Si dangling bond back-bonded to three O atoms near the interface of SiO2 on Si0.5Ge0.5(001) strained to Si, 3.6 Å into the amorphous SiO2 from interface 2, total charge 0, reaction: Si-F + H2O → Si-OH + HF; RPBE (remark: one path at one site in one model; not checked against measurements); relative energy of the initial configuration (zero: neutral passivated defect alone + gaseous H2O) 0.34 eV; ΔE_TS relative to a lone neutral passivated DB and H2O gas 1.58 eV
SiO2 on fully strained Si0.75Ge0.25(110) (a_∥ = a_Si), Si dangling bond (backed by three Si, a centre of the Pb family) near the interface, 0.7 Å into the Si0.75Ge0.25 from interface 2, total charge 0, reaction: Si-H + H2O → Si-OH + H2; HISS (remark: one path at one site in one model; the bonds that change differ from those named; the reactants have a lower arrangement; not checked against measurements); relative energy of the initial configuration (zero: neutral passivated defect alone + gaseous H2O) 0.61 eV
As• defect bonded to one each of Al, Ga and In near the Al₂O₃/In₀.₅Ga₀.₅As(001) (As-terminated) interface, 1.1 Å into the In0.5Ga0.5As from interface 1, the upper As-terminated (001) face of In0.5Ga0.5As against Al2O3, total charge 0, reaction: As-H + H2O → As-OH + H2; HSE06 (remark: one path at one site in one model; an end point may not be fully relaxed; may include a change elsewhere in the stack; not checked against measurements); relative energy of the initial configuration (zero: neutral passivated defect alone + gaseous H2O) 0.28 eV